Computed values

Task: estimate the DFT (PBEsol) result for intermetallic ThAu2 (space group P6/mmm) (under an applied pressure of 1.5 GPa).
Answer: lowest optical phonon at the zone centre (negative if imaginary) 67.54 cm⁻¹

Q: What does DFT-LDA give for a 2D slab of GeSe?
A: The lowest optical phonon at the zone centre (negative if imaginary) is 24.79 cm⁻¹.

Q: What does DFT-LDA give for Si3C2Ge (space group I-4m2)?
A: The lowest optical phonon at the zone centre (negative if imaginary) is 158.6 cm⁻¹.

Q: What does DFT (PBE) give for NaSrP (sodium strontium phosphide) (space group P-62m) (+0.5% (0001) biaxial strain)?
A: The lowest optical phonon at the zone centre (negative if imaginary) is 85.23 cm⁻¹.

Task: estimate the PET-OMAD-S (machine-learned potential) result for SnSi3C2Ge2 (space group Pm).
Answer: lowest optical phonon at the zone centre (negative if imaginary) 39.11 cm⁻¹

Q: What does DFT (PBEsol) give for NbAs (niobium arsenide) (space group I41md)?
A: The lowest optical phonon at the zone centre (negative if imaginary) is 144.5 cm⁻¹.

Q: What does DFT (r2SCAN) give for In2GaAl3Sb6 (indium gallium aluminum antimonide) (space group P3m1)?
A: The lowest optical phonon at the zone centre (negative if imaginary) is 26.08 cm⁻¹.

Q: What does PET-OMat-S (machine-learned potential) give for Cu3AuCl4 (copper gold chloride) (space group I4/mmm)?
A: The lowest optical phonon at the zone centre (negative if imaginary) is -71.56 cm⁻¹.

Task: estimate the DFT (PBEsol) result for CuAu-ordered AgInSe2 (space group P-4m2) (+1.5% biaxial strain in the (110) plane).
Answer: lowest optical phonon at the zone centre (negative if imaginary) 32.18 cm⁻¹

Q: What does MACE-MPA-0 (machine-learned potential) give for Hf2Co3Pt3B2 (space group P4mm)?
A: The lowest optical phonon at the zone centre (negative if imaginary) is -27.33 cm⁻¹.

Task: estimate the PBE+SOC result for S (space group P3121).
Answer: lowest optical phonon at the zone centre (negative if imaginary) 46.78 cm⁻¹

Task: estimate the SevenNet-l3i5 (machine-learned potential) result for Bi2TiAlO6 (space group P4/mmm).
Answer: lowest optical phonon at the zone centre (negative if imaginary) -198.4 cm⁻¹

Task: estimate the PET-OMat-S (machine-learned potential) result for PdNi3Si4 (palladium nickel silicide) (space group Pm).
Answer: lowest optical phonon at the zone centre (negative if imaginary) 125.4 cm⁻¹

Q: What does DFT (r2SCAN) give for ordered In0.5Al0.5Sb (space group P-4m2) (under an applied pressure of 4 GPa)?
A: The lowest optical phonon at the zone centre (negative if imaginary) is 44.83 cm⁻¹.

Q: What does DFT (PBEsol) give for Sc2YInN4 (scandium yttrium indium nitride) (space group Pmm2)?
A: The lowest optical phonon at the zone centre (negative if imaginary) is 103.2 cm⁻¹.

Task: estimate the PET-OMat-S (machine-learned potential) result for PtCuGe2 (platinum copper germanide) (space group Pnnm).
Answer: lowest optical phonon at the zone centre (negative if imaginary) 46.83 cm⁻¹